Computed values

formula & space group & case & method & remark & electron effective mass [m₀] \\
\hline
Ca₃SO₅ & Imm2 & - & r2SCAN & - & 0.55 \\
BaMnAs₂O₈ & C2/m & - & PBEsol+U & not the ground state; doubtful & 1.47 \\
ZnIn₄P₄S & R3m & - & PBEsol & - & 0.06 \\
BeAg₂SiSe₄ & I4̄ & - & WC & - & 0.13 \\
SbTeCl & P3m1 & ultrathin sheet, 2 layers & HSE06+D3(BJ) & - & 0.17 \\
Rb2SSe2 & Cmc21 & - & r2SCAN & - & 0.55 \\
In₄GaP₄As & I4̄m2 & - & PBEsol+D3 & - & 0.05 \\
Sn5S6 & C2/m & - & r2SCAN & - & 0.55 \\
LaYMo₂N₆ & Pm & - & mBJ & - & 0.88 \\
In₄GaAsSb₄ & Imm2 & - & HISS & - & 0.03 \\
W₂S₂SeTe & Cm & ultrathin sheet, 1 layer & r²SCAN+D3(BJ) & - & 0.40 \\
BeMgGe₂N₄ & Ama2 & - & HSE06 & - & 0.27 \\
Pb₃Hg₃SeTe₂S₃ & Cm & - & r2SCAN & - & 0.19 \\
Pt₃NiO₈ & R3̄m & - & LDA & doubtful & 2.23 \\
K₄AuCuP₂ & C2/m & - & PBEsol & - & 0.33 \\
SrMg₃C₈ & Cm & - & r²SCAN+D4 & - & 0.52 \\
SrZnO2 & P3121 & - & MS1 & - & 0.38 \\
Cs2MgBr2Cl2 & I4/mmm & - & LDA & - & 0.36 \\
Rb₂SrSnTe₄ & I4̄2m & - & SCAN+rVV10 & - & 0.43 \\
Y₂Ag₂S₂TeSe & P1 & - & PBEsol & - & 0.42 \\
CaGeSeO₆ & P312 & - & r2SCAN & - & 0.58 \\
Sr₄SbBr₅ & C2/m & - & r2SCAN & - & 0.47 \\
K₂MnI₂Cl₄ & I4/mmm & - & N12 & - & 0.61 \\
MgHg₂Zn₂Te₅ & I4̄m2 & - & PBEsol & - & 0.04 \\